Simulation summary

Within r²SCAN, Rb2Pb2O3 (R32) is found to have an electronic permittivity by r2SCAN of 4.42.
Within r²SCAN, carbon dioxide phase I is found to have an electronic permittivity by r2SCAN of 1.94.
Within r²SCAN, silver antimonate (AgSbO3) (C2/m) is found to have an electronic permittivity by r2SCAN of 4.29.
Au2CuSe4Ta (P-42m) was studied in r²SCAN, where its electronic permittivity by r2SCAN equals 7.33.
RbNaCu6S4 (Cm) was studied in r²SCAN, where its electronic permittivity by r2SCAN equals 7.41.
Na2C2 (I41/amd) was studied in r²SCAN, where its electronic permittivity by r2SCAN equals 2.14.
SrP (P-62m) was studied in r²SCAN, where its electronic permittivity by r2SCAN equals 6.64.
As measured, AgGaS2 (I-42d) has an electronic permittivity of 5.7 (chalcopyrite). Within r²SCAN, tetragonal AGS is found to have an electronic permittivity by r2SCAN of 6.27.